DFT results

Formula  Space group  Case  Theory  Computed smallest direct gap [eV]
Bi5SbTe9  Cm, No. 8  two-dimensional structure, 1 layer  rVV10  1.132